Computed values

PET-OMAD-S (machine-learned potential) predicts that ScHfAl4 in F-43m has a modulus of rigidity (Hill average) of 74.70 GPa, an isotropic Young's modulus in the Voigt–Reuss–Hill (VRH) scheme of 178.9 GPa, an elastic stiffness constant C11 of 207.7 GPa, an elastic stiffness constant C12 of 43.84 GPa, an elastic stiffness constant C44 of 70.22 GPa and a Poisson's ratio ν_H in the Hill approximation of 0.197.
PET-MAD-S 1.6 (machine-learned potential) predicts that rhombohedral NbPd2Au in R-3m (keeping the VPd2Au lattice) has a modulus of rigidity (Hill average) of 26.34 GPa, an isotropic Young's modulus in the Voigt–Reuss–Hill (VRH) scheme of 75.47 GPa, an elastic stiffness constant C11 of 212.2 GPa, an elastic stiffness constant C12 of 170.5 GPa, an elastic stiffness constant C13 of 152.2 GPa and an elastic stiffness constant C33 of 332.5 GPa.
PET-OMat-S (machine-learned potential) predicts that tetragonal Co4NiAl3 in P4mm has a modulus of rigidity (Hill average) of 50.88 GPa, an isotropic Young's modulus in the Voigt–Reuss–Hill (VRH) scheme of 137.6 GPa, an elastic stiffness constant C11 of 179.3 GPa, an elastic stiffness constant C12 of 170.3 GPa, an elastic stiffness constant C13 of 121.8 GPa and an elastic stiffness constant C33 of 207.0 GPa.
r²SCAN predicts that cubic Mn3Ge in Pm-3m (remark: doubtful) has a modulus of rigidity (Hill average) of 79.31 GPa, an isotropic Young's modulus in the Voigt–Reuss–Hill (VRH) scheme of 197.3 GPa, an elastic stiffness constant C11 of 197.9 GPa, an elastic stiffness constant C12 of 93.82 GPa, an elastic stiffness constant C44 of 105.2 GPa and a Poisson's ratio ν_H in the Hill approximation of 0.244.
MACE-MPA-0 (machine-learned potential) predicts that Fe3Co2Pt in P-3m1 has a modulus of rigidity (Hill average) of 64.78 GPa, an isotropic Young's modulus in the Voigt–Reuss–Hill (VRH) scheme of 176.4 GPa, an elastic stiffness constant C11 of 347.2 GPa, an elastic stiffness constant C12 of 159.1 GPa, an elastic stiffness constant C13 of 124.9 GPa and an elastic stiffness constant C33 of 395.9 GPa.
MACE-MPA-0 (machine-learned potential) gives NiAgCuAl in Pmmm a modulus of rigidity (Hill average) of 42.78 GPa, an isotropic Young's modulus in the Voigt–Reuss–Hill (VRH) scheme of 116.1 GPa, a Poisson's ratio ν_H in the Hill approximation of 0.356, a polycrystalline longitudinal sound velocity of 4.929 km/s, an aggregate shear-wave velocity V_S of 2.328 km/s and a Debye temperature from elastic constants of 327.4 K.
MACE-MPA-0 (machine-learned potential) predicts that tetragonal InCuFe2Te4 in I-42m has a modulus of rigidity (Hill average) of 17.30 GPa, an isotropic Young's modulus in the Voigt–Reuss–Hill (VRH) scheme of 46.11 GPa, a Poisson's ratio ν_H in the Hill approximation of 0.333, a polycrystalline longitudinal sound velocity of 3.514 km/s, an aggregate shear-wave velocity V_S of 1.759 km/s and a Debye temperature from elastic constants of 189.7 K.
PET-OMat-S (machine-learned potential) predicts that orthorhombic Mn2CoPt2Cu3 in Amm2 has a modulus of rigidity (Hill average) of 62.64 GPa, an isotropic Young's modulus in the Voigt–Reuss–Hill (VRH) scheme of 165.7 GPa, a Poisson's ratio ν_H in the Hill approximation of 0.322, a polycrystalline longitudinal sound velocity of 4.505 km/s, an aggregate shear-wave velocity V_S of 2.307 km/s and a Debye temperature from elastic constants of 325.4 K.